Computed values

## ZnGa3 (Cmmm, #65)
r2SCAN results
E_form: 0.12 eV per atom

## In6Se5 (C2/m, #12)
HSE06 results
E_form: -0.39 eV per atom

## Sc2YAlN4 (Cm, #8)
PBEsol results
remark: doubtful: it relaxed to a cell whose proportions differ from the given one's by over 8%
E_form: -1.71 eV per atom

## HfZr3Co4Pt4In4 (P-43m, #215)
PBEsol results
E_form: -0.53 eV per atom

## Cu9AuSn2 (P4/mmm)
PBEsol results
E_form: 0.00 eV per atom

## Mg2Zn2S3Se (R-3m)
PBEsol results
E_form: -0.97 eV per atom

## SnGe6Si (Amm2, #38)
LDA results
remark: doubtful: it includes the strain energy of another functional's geometry
E_form: 0.04 eV per atom

## FePd2PtNi4 (P2/m)
MACE-MPA-0 (machine-learned potential) results
E_form: -0.04 eV per atom

## HfZr2Pt4Sb4 (I-42m, #121)
PET-OMAD-S (machine-learned potential) results
E_form: -0.86 eV per atom

## MgIn2Se4 (Fd-3m)
r2SCAN+D3(BJ) results
E_form: -0.92 eV per atom

## Cu2CdSiTe4 (Ama2)
PBEsol results
E_form: -0.11 eV per atom

## GaMnIr2 (P4/mmm, #123)
WC results
remark: doubtful: it includes the strain energy of another functional's geometry
E_form: -0.28 eV per atom

## Ag2InAsTe4 (I-4, #82)
PBEsol results
E_form: -0.01 eV per atom

## Sr2AlBiO6 (I4/m, #87)
PBEsol results
E_form: -2.37 eV per atom

## Si3Ge5 (P-43m, #215)
PET-OMat-S (machine-learned potential) results
E_form: 0.02 eV per atom

## Ti2Co2Ag (P4/mbm, #127)
r2SCAN+rVV10 results
E_form: -0.15 eV per atom

## AgCu (P4/mmm, #123)
PBEsol results
E_form: 0.10 eV per atom

## Ba2Zn2Sn (C2/c, #15)
PET-OMAD-S (machine-learned potential) results
E_form: -0.35 eV per atom

## VGe (P2_13, #198)
PBEsol results
E_form: -0.34 eV per atom

## Pt5FeZn4 (P4/mmm, #123)
MS0 results
remark: doubtful: it includes the strain energy of another functional's geometry
E_form: -0.52 eV per atom

## Mn3Ir (I4/mmm)
PET-OMat-S (machine-learned potential) results
E_form: -0.18 eV per atom

## TaWCN (P3m1, #156)
revTPSS results
remark: doubtful: it includes the strain energy of another functional's geometry
E_form: -0.38 eV per atom

## Sr2RhZn (P2_1/m, #11)
LDA results
remark: doubtful: it includes the strain energy of another functional's geometry
E_form: -0.26 eV per atom

## Rb4OsO4 (C2/m, #12)
vdW-DF-cx results
remark: doubtful: it includes the strain energy of another functional's geometry
E_form: -1.47 eV per atom